Calculated properties

LC-ωPBE-D3(BJ)/SMD//B3LYP-D4 run on acid hydrolysis of the P–O bond in PO(OH)2-OPO(OH)2 (a cluster model of phosphosilicate glass) by H3O⁺ in aqueous solution, 3 further explicit waters, etchant at 1 mol/L, associative path (remark: this method missed its lab check; in ωB97M-V/SMD it lies below a neighboring minimum, so is no barrier from that side; probably too high, as the hydronium must stay beside the bond) finished: free energy of TS1 (P–O formation with H transfer) relative to the isolated reactants at 25 °C = 74.3 kJ/mol
RPBE + Boltzmann transport with electron-phonon scattering run on LaNi (space group Cmcm), axes a < c < b (remark: the same calculation in r2SCAN missed its lab check on Hall coefficients for a constant mean free path; so anisotropic that a polycrystal's value can lie far from the mean) finished: ordinary Hall coefficient R0 at 295 K in a weak field parallel to a (negative for electron-like carriers) = -2.38 ×10⁻¹⁰ m³/C, ordinary Hall coefficient for B ∥ b and ωcτ ≪ 1 at 295 K (RH < 0 for electrons) = 0.583 ×10⁻¹⁰ m³/C, 295 K low-field ordinary Hall coefficient (B along c, electrons negative, holes positive) = -1.08 ×10⁻¹⁰ m³/C, direction-averaged initial slope dρ_H/dB of the ordinary Hall resistivity at 295 K (negative if electron-like) = -0.959 ×10⁻¹⁰ m³/C, μ_Hall (295 K, e-ph scattering only, from direction-averaged quantities) = 2.8 cm²/(V s)
CCSD(T)//ωB97X-D3(BJ) run on dipolar dissociation (DD) channel e⁻ + HfFCl2 → Cl⁻ + [HfFCl]⁺ + e⁻ (gas phase) (remark: not checked against measurements) finished: thermochemical reaction threshold ΔE(0 K) = 9.23 eV
r²SCAN run on Bi (space group R-3m), cleavage along the (0001) plane, A7 structure (remark: this method missed its lab check; leaves out plastic flow and lattice trapping) finished: Griffith K_Ic for the least tough crack-front direction = 0.085 MPa m^0.5, ideally brittle (Griffith) mode I toughness, maximised over crack front orientation = 0.087 MPa m^0.5